Calculated properties

Within r²SCAN+rVV10 with HSE06 band edges, TiAl(101)/Ag5SbS4(110) (remark: this method failed a lab check: a barrier's change between two metals on one substrate) is found to have an electron injection barrier of 0.518 eV and a hole injection barrier of 0.962 eV.
RuAl(100)/CoO(100) was studied in r²SCAN+rVV10 with HSE06 band edges (remark: this method failed a lab check: a barrier's change between two metals on one substrate), where its electron injection barrier equals 2.06 eV and its hole injection barrier equals 1.55 eV.
the Al(001)/Mg-terminated cubic perovskite-type KMgF3(001) interface was studied in r²SCAN+rVV10 with HSE06 band edges, where its electron injection barrier equals 3.84 eV.
In(110)/GdTaO4(11-1) was studied in r²SCAN+rVV10 with HSE06 band edges (remark: this method failed a lab check: a barrier's change between two metals on one substrate; 4f levels left out), where its electron injection barrier equals 1.14 eV and its hole injection barrier equals 4.46 eV.